r2SCAN gives TiNb<sub>2</sub>Pt in Ama2 a Ti 3d contribution to N(E<sub>F</sub>) in states per eV per Ti atom of 0.50, a Nb 4d contribution to N(E<sub>F</sub>) in states per eV per Nb atom of 0.68 and a Pt 5d contribution to N(E<sub>F</sub>) in states per eV per Pt atom of 0.27.

r2SCAN predicts that RhZn<sub>3</sub> in Pmmn has a Rh 4d contribution to N(E<sub>F</sub>) in states per eV per Rh atom of 0.54 and a Zn 3d contribution to N(E<sub>F</sub>) in states per eV per Zn atom of 0.009.